crystal & space group & case & theory & remark & result \\
\hline
Mo(110), with half a layer of O in threefold hollows (2×1) & - & surface Mo atom (bonded to O and 10 Mo, and to Cl of the adsorbate; 1.1 Å below the adsorbate-free surface's top heavy atom; one of 4 alike) beside reacted Si2Cl6 (split into Cl4Si2 (on O) and 2 × Cl (on Mo)), coverage 0.89 per nm² & PBEsol ΔSCF on r²SCAN+rVV10 geometries & its lab check passed, but had no case like this; other products may be lower & Mo 3d5/2 BE (vs. EF, one-point calibration to experiment) 228.07 eV; Mo 3d5/2 relative binding energy (substrate line set to zero) 0.18 eV \\
otherwise H-covered Si0.75Ge0.25(001)-2×1, strained to the lattice of Si (−1.0%) & - & reaction Si2H6(g) → SiH3* + SiH3* (dissociative adsorption; SiH3 goes to the Si atom and SiH3 to the Ge atom) at the two atoms of one dimer (bare Si and bare Ge), 2.36 nm² cell & RPBE//r²SCAN+rVV10 & r2SCAN+rVV10 missed its lab check on barriers; one random arrangement of the alloy & Ea from the adsorbed state 0.74 eV; ETS relative to separated reactants 0.89 eV; reverse barrier 2.40 eV; effective energy barrier (largest climb from any state to any later state on the path) 0.89 eV \\
nickel disilicide & Fm-3m & freestanding 1.86 nm (111) film, slab of 18 atomic layers cleaved to leave Si 0.78 Å above the underlying Ni plane on each face & DFT (r2SCAN) & not checked against measurements & formation energy per atom relative to the parent bulk crystal at 0 K 0.100 eV per atom; excess energy per unit nominal surface area at 0 K 1.15 J/m² \\
gaseous MoCl3 & - & name: molybdenum trichloride & ωB97M-V without VV10//ωB97X-D3(BJ) & not checked against measurements & mean static electronic polarizability ⟨α⟩ 12.4 Å^3 \\
surface reaction Ir(CH2CHCHCH2)(ads) + O(ads) → Ir(CH2CHCCH2)(ads) + OH(ads) on Ir(111) & - & - & optB88-vdW//rev-vdW-DF2 & the same calculation in rev-vdW-DF2 missed its lab check & ETS − EIS, with the reactants adsorbed separately as the initial state 1.74 eV \\
NiCp2 adsorbed on bare C54-TiSi2(001) & - & molecular adsorption, coverage 0.64 nm⁻² & r²SCAN+rVV10 & partly dissociated, with a bond stretched by over 18%; the thin slab distorts; the surface is metastable, as it has a lower form; a bond of the surface opens & sum of the net atomic Bader charges over the adsorbate -1.37 e; adsorbate-induced work-function shift, Δφ -0.05 eV; unsigned net spin moment of the adsorbate by Hirshfeld population analysis 0.00 μB \\
the gas-phase dissociative ionization e⁻ + GaMe3(C2H4) → GaMe2(C2H4)⁺ + CH3 + 2 e⁻ & - & - & CCSD(T)//ωB97X-D3(BJ) & not checked against measurements & Eth (thermochemical, 0 K) 8.70 eV \\
BaGa2H2 & P-3m1 & r2SCAN structure & PBEsol + Boltzmann transport with a constant mean free path & the same calculation in r2SCAN missed its lab check; the mean Hall coefficient's sign depends on the scattering that is assumed & initial slope dρ_H/dB of the ordinary Hall resistivity for B ∥ a at 295 K (negative if electron-like) -67.1 ×10⁻¹⁰ m³/C; 295 K low-field ordinary Hall coefficient (B along c, electrons negative, holes positive) 40.8 ×10⁻¹⁰ m³/C; directional mean of the ordinary Hall coefficient for ωcτ ≪ 1 at 295 K (RH < 0 for electrons) -31.2 ×10⁻¹⁰ m³/C \\
a single Pd adatom at an A step (with a square microfacet) of Pd(111) & - & - & transition-state theory on RPBE with PBEsol's prefactor & the same calculation in r2SCAN+rVV10 missed its lab check on barriers; the slab's magnetism may be an artefact & periphery-diffusion hopping rate per path along the foot of the step at 25 °C 590000 s⁻¹; periphery-diffusion hopping rate per path along the foot of the step at 100 °C 1.3e+07 s⁻¹; periphery-diffusion hopping rate per path along the foot of the step at 250 °C 4.8e+08 s⁻¹; periphery-diffusion hopping rate per path along the foot of the step at 400 °C 3.5e+09 s⁻¹ \\
freestanding (101)-oriented tetragonal Hf0.5Zr0.5O2 (P42/nmc) thin film with a thickness of 5 cation layers & - & hkl for a 3.6 × 3.6 × 5.2 Å cell, Hf/Zr planes alternating, 1 × (O → 2 F) per face per 45 Å² & r²SCAN+rVV10 & not checked against measurements; the k-mesh can miss a band edge & surface ionization potential on the side where the vacuum level lies higher 8.23 eV; IP (surface with the lower vacuum level) 8.19 eV; EA (higher-vacuum-level surface) 3.51 eV; electron affinity Eea of the termination with the lower vacuum energy 3.47 eV; calculated band gap Eg (counting any surface states) 4.7 eV \\
gaseous As(tBu)Cl2⁺ & - & doublet, cation of: (tert-butyl)dichloroarsine & ωB97X-D3(BJ) & - & zero-point vibrational energy (ZPVE) 3.387 eV \\
c-boron nitride & - & H–vacancy complex (H_i–V_N), energetically preferred configuration in each charge state & DD-r²SCAN & not checked against measurements & relaxation volume in charge state 0 1.5 Å^3; slope of the defect formation energy versus biaxial strain in the (001) plane (tensile positive) for charge state 0 -59 meV/%; dE_f/dε for uniaxial stress ∥ [110] (ε > 0 in tension, q = 0, min. over orientations) -137 meV/%; rate of change of the formation energy with uniaxial-stress tensile strain along [110], q = 0, highest value over orientations 77 meV/% \\